First-principles data

Calculations on a Si dangling bond (backed by three Si, a centre of the Pb family) with added SH near the interface of Si₄O₅N₂ on (001)-oriented Si (at a depth of 0.9 Å in the Si from interface 1) with r²SCAN (remark: one site in one model; the site was built around H, so may be tight; a lower structure may be missing; not checked against measurements) yield a passivation reaction energy (negative if exothermic) exchanging atoms with orthorhombic S8 and H2 molecules (Fermi level at mid-gap of Si) of 0.22 eV and an E(products) − E(reactants) for passivation by H₂S yielding 1/2 H₂, with ε_F at silicon midgap of 0.50 eV.
Calculations on adsorbed Al(CH₃)₂Cl on CoAl(110) (mixed Al/Co termination, CH₂CHCH₂ precoverage 3.3 nm⁻²) (surface cell area 0.91 nm²) with rev-vdW-DF2 yield a q_Bader(ads) of -0.07 e, a Δφ on adsorption of 0.45 eV and a harmonic ν_max of the adsorbate of 3027 cm-1.
With RPBE//rev-vdW-DF2, we obtain for surface reaction Zr(CH₂)(CH₃)* → Zr(CH₃)* + CH₂* over Al-terminated D0_23-ZrAl₃(110) (remark: the saddle has no imaginary mode on a rigid slab) an E_a from the adsorbed reactant of 0.88 eV.
With r2SCAN+rVV10//rev-vdW-DF2, we obtain for adsorbed AlH(CH₃)₂ on IrAl(110) (mixed Al/Ir termination, CH₃ precoverage 7.8 nm⁻²) (surface cell area 1.02 nm²) (remark: the same calculation in rev-vdW-DF2 missed its lab check on clean surfaces; an adsorbed state may be short-lived; a bond is so stretched that an adsorbate may be little more than its pieces; it may split as it lands; it binds differently on the clean surface) a change in adsorption energy relative to the clean surface (positive = weaker binding) of 2.54 eV.
With r2SCAN-D4/SMD//B3LYP-D4, we obtain for the cleavage of the Al-O bond in Al(OH)₂(H₂O)-OSi(OH)₃ (a model cluster for Al silicate) by aqueous HF (1 M etchant, 3 more waters treated explicitly, bond from the metal to the incoming group forms first) (remark: this method missed its lab check; includes the metal's uptake of water; the metal may hold too few waters; forms with a further bridge, which can be much lower, were left out) a TS2 free energy referenced to the free reactants (H-transfer step, T = 25 °C) of -34.1 kJ mol⁻¹.
With HSE06, we obtain for a-HfO₂/a-InGaZnO₄ interface with a nearby oxygen vacancy (at a depth of 2.0 Å in amorphous InGaZnO₄ from interface 2) (remark: one site in one model; one charge is only metastable; the glass itself may hold the carrier; a nearby site is lower; a lower state of another sort isn't counted; a lower structure may be missing; this method missed its lab check) a thermodynamic transition level ε(+2/0) relative to the valence band maximum of amorphous InGaZnO₄ of 3.01 eV.
With HSE06 ΔSCF on r2SCAN+rVV10 geometries, we obtain for a surface Ga atom (bonded to 3 As, and to O of the adsorbate; 0.6 Å below the adsorbate-free surface's top heavy atom) beside intact adsorbed acetylacetone (enol) on bare In0.5Ga0.5As(110) (coverage 0.69 per nm²) (remark: its lab check passed, but had no case like this; the alloy is an ordered stand-in) a binding energy offset of the gallium 2p3/2 photoemission peak from the substrate's own peak of 0.18 eV.
Calculations on a surface Hf atom (bonded to 4 F and 4 O; 2.2 Å below the adsorbate-free surface's top heavy atom) beside intact adsorbed SiHMe3 on HfO₂(1̄11) (monoclinic, fluorinated, F coverage 18.3 nm⁻²) (surface coverage 0.76 nm⁻²) with r2SCAN+rVV10 (remark: the surface is metastable, as it has a lower form; a bond of the surface opens) yield a minimum bond distance r_min(Hf–F) of 1.90 Å, a maximum bond distance r_max(Hf–F) of 2.22 Å, a minimum bond distance r_min(Hf–O) of 2.10 Å and a maximum bond distance r_max(Hf–O) of 2.42 Å.
Calculations on gaseous Sn3(Me)6S3 in the saturated vapor over solid Sn3(Me)6S3 (molecular solid crystallizing in P21/c, primitive cell containing 8 formula units) with PBE0-D4//rev-vdW-DF2 (remark: the same calculation in rev-vdW-DF2 missed its lab check on differences between like compounds; melting and decomposition are ignored; this method overstates metal-organics' vapor pressures, on average over tenfold) yield a mole fraction at the temperature giving a vapor pressure of 1 Torr of 1.
With HSE06-D3(BJ)//r2SCAN+rVV10, we obtain for the ligand transfer F* + GaCl3 → Cl* + GaFCl2, which hands Cl to a top In atom (originally bonded to 3 O and 3 F) on F-covered bixbyite In₂O₃(111) with 3.4 F atoms per nm² (1.78 nm² surface cell) (remark: r2SCAN+rVV10 missed its lab check on barriers; a higher saddle may lie on the way) a transition-state energy vs. reactants at infinite separation of -1.06 eV and a transition-state energy relative to the adsorbed products of 1.45 eV.
Calculations on SiH₄ adsorbate on Ni/Si-terminated NiSi(111) with a preadsorbed dmap density of 1.9 nm⁻² (1.54 nm² cell, dmap: 1-dimethylamino-2-propoxide) with r2SCAN+rVV10//rev-vdW-DF2 (remark: the same calculation in rev-vdW-DF2 missed its lab check on clean surfaces; an adsorbed state may be short-lived; the layer has a lower arrangement that the search missed) yield an adsorption energy, with more negative values meaning stronger binding of -0.48 eV.
With r2SCAN on HSE06 geometries, we obtain for the complex formed by a substitutional Te dopant and a substitutional Zn dopant (TeSi–ZnSi) in diamond cubic elemental silicon (No. 227) (charge +1, spin 1/2, about Cs symmetry, nucleus: Si with 4 Si at 2.35 to 2.36 Å, 3.78 Å from the atom with the most spin, mean of 2 alike) (remark: probably depends on the cell's size) a spin density integrated over the atom's Voronoi cell of 0.013 electrons.